First-principles data

harmonic transition-state theory on r2SCAN+rVV10//rev-vdW-DF2 run on reaction Ru(Me-amd)2(CO)2* → Ru(Me-amd)2(CO)* + CO* on Al-terminated RuAl(100) precovered with 1.9 Me-amd per nm², 1.61 nm² cell, Me-amd: N,N'-dimethylacetamidinate (remark: the same calculation in rev-vdW-DF2 missed its lab check on clean surfaces' barriers; DFT didn't follow the whole path; may be too fast, as any rise to the separated fragments isn't counted) finished: log10 of the forward rate constant in s⁻¹ (200 °C) = 6.4, log10 of the forward rate constant in s⁻¹ (300 °C) = 7.6, log10 of the forward rate constant in s⁻¹ (400 °C) = 8.5
transition-state theory on RPBE run on a single V adatom on Ni(100) (remark: the same calculation in r2SCAN+rVV10 missed its lab check on barriers; functionals disagree on its spin) finished: rate per path of hopping in the easiest direction (25 °C) = 23 s⁻¹, rate per path of hopping in the easiest direction (100 °C) = 4000 s⁻¹, rate per path of hopping in the easiest direction (250 °C) = 1.5e+06 s⁻¹, rate per path of hopping in the easiest direction (400 °C) = 3.9e+07 s⁻¹
r²SCAN run on Si diffusion along the Σ19 (331)[1-10] symmetric tilt grain boundary in fcc Al (remark: this method missed its lab check) finished: energy of the substitutional Si above the most stable state of Si there = 0.00 eV, energy of the pair of substitutional Si and a vacancy on Al sites above the most stable state of Si there = 0.48 eV, energy of the Si interstitial or interstitialcy above the most stable state of Si there = 0.16 eV
r²SCAN run on amorphous In-Ga mixed oxide with a molar In-to-Ga ratio of 3:1, In atom (bonded to 5 O and 1 H; to 6 O without the defect; 2.16 Å from the defect) at an O vacancy holding two H (charge +2; as one H on metal and a hydroxyl; the missing O was bonded to 4 In; nearest metals In at 2.2 Å, In at 2.2 Å, In at 2.2 Å, In at 2.7 Å and In at 3.8 Å) (remark: not checked against measurements; a learned potential made the glass; without the cell's charged background, about 0.2 eV higher per unit of positive charge; with the core hole its sign may differ) finished: initial-state In 1s binding-energy shift (relative to its element's mean in the defect-free film) = 0.50 eV, initial-state In 1s binding-energy shift (relative to the same atom without the defect) = 0.56 eV